First-principles data

When the dissociation of adsorbed SiH(CH₃)₃ to adsorbed Si(CH₃)₃ and H on Mo(110) with 2.3 preadsorbed acetylacetonate ligands per nm² (1.75 nm² cell, acac: acetylacetonate) is calculated with rev-vdW-DF2 (remark: this method missed its lab check on clean surfaces' barriers; the layer has a lower arrangement that the search missed; the clean surface's value is doubtful; the clean surface's cell may differ in width), the coverage-induced shift of the transition-state energy from its clean-surface value, both relative to the gas phase is 0.36 eV.

When the reaction Rh(EtCp)(chd)* → Rh(EtCp)* + chd* on Rh(111) precovered with 10.2 H per nm² (1.57 nm² cell, chd: 1,3-cyclohexadiene) is calculated with r2SCAN+rVV10//rev-vdW-DF2 (remark: the same calculation in rev-vdW-DF2 missed its lab check on clean surfaces' barriers; the energy of spin polarization is rev-vdW-DF2's; DFT didn't follow the whole path; the slab's lower magnetic state isn't used; it binds differently on the clean surface), the coverage-induced shift of the transition-state energy from its clean-surface value, both relative to the gas phase is 0.22 eV.

When the elementary step CF₃CHO* → CF₃CO* + H* on I-covered Ir(111) with 2.9 preadsorbed I atoms per nm² (1.03 nm² cell) is calculated with rev-vdW-DF2 (remark: this method missed its lab check on clean surfaces' barriers; only an estimate, as no saddle converged; the clean surface's value is doubtful), the coverage-induced shift of the transition-state energy from its clean-surface value, both relative to the gas phase is -0.13 eV.

We ran RPBE//rev-vdW-DF2 on the reaction Ru(EtCp)2* → Ru(cyclo[C(CHCH3)CHCHCHCH])(EtCp)* + H* on Ru(0001) precovered with 3.8 CO per nm² (1.59 nm² cell) and found that its coverage-induced shift of the transition-state energy from its clean-surface value, both relative to the gas phase is 0.09 eV.

We ran RPBE//rev-vdW-DF2 on H loss from adsorbed SiH₄ to give SiH₃* and H* on the Co/Si termination of CoSi(100) after preadsorption of 3.4 CO/nm² (1.17 nm² cell) (remark: the clean surface's value is doubtful) and found that its coverage-induced shift of the transition-state energy from its clean-surface value, both relative to the gas phase is 0.02 eV.

When the elementary step Si₂H₆(ads) + F(ads) → SiH₃SiH₂(ads) + HF(ads) on Si-terminated TaSi₂(10-12) at a precoverage of 15.7 F nm⁻² (1.53 nm² cell) is calculated with rev-vdW-DF2 (remark: this method missed its lab check on clean surfaces' barriers; the layer has a lower arrangement that the search missed; the surface itself rearranges; the layer rearranges into a lower form than its reference; the search may have missed a lower arrangement of the layer; may include a further rebuilding of the surface; it binds differently on the clean surface), the coverage-induced shift of the transition-state energy from its clean-surface value, both relative to the gas phase is 0.88 eV.

When the reaction Ti(N(CH3)2)2Cl2* → Ti(N(CH3)2)2Cl* + Cl* on Al-terminated γ-TiAl(110) precovered with 5.8 C2H5 per nm² (1.37 nm² cell) is calculated with optB88-vdW//rev-vdW-DF2 (remark: the same calculation in rev-vdW-DF2 missed its lab check on clean surfaces' barriers; the barrier may be too high, as the path starts above the reactants' lowest state; the surface itself rearranges; the program warned about an electronic state; the layer rearranges into a higher form than its reference, and a lower one may exist; may include a further rebuilding of the surface; it binds differently on the clean surface), the coverage-induced shift of the transition-state energy from its clean-surface value, both relative to the gas phase is 2.29 eV.

We ran optB88-vdW//rev-vdW-DF2 on Si₃H₈* → SiH₃SiHSiH₃* + H* on Ni-precovered, Si-terminated NiSi₂(111) (15.6 Ni/nm²) (1.15 nm² cell) (remark: the same calculation in rev-vdW-DF2 missed its lab check on clean surfaces' barriers; the barrier may be far too high, as the path may not begin at the reactant's lowest pose; it binds differently on the clean surface; the top lies below the separated reactants or products) and found that its coverage-induced shift of the transition-state energy from its clean-surface value, both relative to the gas phase is -2.36 eV.

We ran optB88-vdW//rev-vdW-DF2 on SiH₃Cl(ads) → SiH₂Cl(ads) + H(ads) on Si-terminated IrSi(011), axes b < a < c, at an Ir precoverage of 19.1 nm⁻² (1.57 nm² cell) (remark: the same calculation in rev-vdW-DF2 missed its lab check on clean surfaces' barriers; the saddle is mainly another motion than the bond's breaking; the clean surface's value is doubtful) and found that its coverage-induced shift of the transition-state energy from its clean-surface value, both relative to the gas phase is -0.14 eV.

We ran r2SCAN+rVV10//rev-vdW-DF2 on the reaction SiH3N(CH3)2* → SiH2N(CH3)2* + H* on Si-terminated Mo3Si(110) precovered with 16.3 O per nm² (1.35 nm² cell) (remark: the same calculation in rev-vdW-DF2 missed its lab check on clean surfaces' barriers; the surface itself rearranges; counts from the reactant's rearranged layer; the top may be too high, as its layer is in a higher form than the reactant's; the search may have missed a lower arrangement of the layer; may include a further rebuilding of the surface; it binds differently on the clean surface) and found that its coverage-induced shift of the transition-state energy from its clean-surface value, both relative to the gas phase is 1.26 eV.

When the reaction AlH3(N(CH3)3)* → AlH2(N(CH3)3)* + H* on Al-terminated RuAl(100) precovered with 3.1 (Cp) per nm² (1.61 nm² cell) is calculated with r2SCAN+rVV10//rev-vdW-DF2 (remark: the same calculation in rev-vdW-DF2 missed its lab check on clean surfaces' barriers; the clean surface's cell may differ in width), the coverage-induced shift of the transition-state energy from its clean-surface value, both relative to the gas phase is 1.27 eV.

We ran r2SCAN+rVV10//rev-vdW-DF2 on the decomposition of adsorbed MoCl₅ to adsorbed MoCl₄ and adsorbed Cl on silicon-terminated tetragonal MoSi₂(112) with 6.5 preadsorbed chlorine atoms per square nanometer (1.24 nm² cell) (remark: the same calculation in rev-vdW-DF2 missed its lab check on clean surfaces' barriers; the barrier may be far too high, as the path may not begin at the reactant's lowest pose; the saddle has no imaginary mode on a rigid slab; the surface itself rearranges; the layer rearranges into a higher form than its reference, and a lower one may exist; may include a further rebuilding of the surface; the saddle is mainly another motion than the bond's breaking; it binds differently on the clean surface; further bonds break past the saddle) and found that its coverage-induced shift of the transition-state energy from its clean-surface value, both relative to the gas phase is 4.17 eV.

When the reaction Al(CH3)2Cl* → Al(CH3)2* + Cl* on Al-terminated θ-CuAl2(001) precovered with 2.2 hfac per nm² (1.83 nm² cell, hfac: hexafluoroacetylacetonate) is calculated with rev-vdW-DF2 (remark: this method missed its lab check on clean surfaces' barriers; the layer has a lower arrangement that the search missed; the surface itself rearranges; counts from the reactant's rearranged layer; the top may be too high, as its layer is in a higher form than the reactant's; the search may have missed a lower arrangement of the layer; it binds differently on the clean surface; the clean surface's cell may differ in width), the coverage-induced shift of the transition-state energy from its clean-surface value, both relative to the gas phase is 0.56 eV.

When the reaction SiHCl3* → SiCl3* + H* on Si-terminated C54-TiSi2(111) precovered with 10.3 Cl per nm² (1.36 nm² cell) is calculated with optB88-vdW//rev-vdW-DF2 (remark: the same calculation in rev-vdW-DF2 missed its lab check on clean surfaces' barriers; the layer has a lower arrangement that the search missed; the barrier may be too high, as the path starts above the reactants' lowest state; the surface itself rearranges; counts from the reactant's rearranged layer; the top may be too high, as its layer is in a higher form than the reactant's; may include a further rebuilding of the surface; a lower path, on which other bonds change too, may exist; the clean surface's value is doubtful), the coverage-induced shift of the transition-state energy from its clean-surface value, both relative to the gas phase is 1.51 eV.